First-principles data

| formula | symmetry | case | method | remark | isotropic component of the aluminum-27 hyperfine interaction [MHz] | b(²⁷Al) = (A∥ − A_iso)/2 [MHz] |
|---|---|---|---|---|---|---|
| α-Al2O3 | - | substitutional lanthanum on the aluminum site neighboring substitutional hafnium on the aluminum site, charge +2, spin 1/2, about C1 symmetry, nucleus: Al with 6 O at 1.78 to 2.03 Å, 1.97 Å from the atom with the most spin | DD-PBE0 on HSE06 geometries | the isotropic part lacks core polarization | -14.5 | 0.62 |
| wurtzite AlN | P63mc | Mo on Al's site, charge 0, spin 1/2, about Cs symmetry, nucleus: Al with 4 N at 1.87 to 1.91 Å, 3.3 Å from the atom with the most spin, mean of 2 alike | PBEsol on HSE06 geometries | the ground state is unsure; the isotropic part lacks core polarization | 8.20 | 1.04 |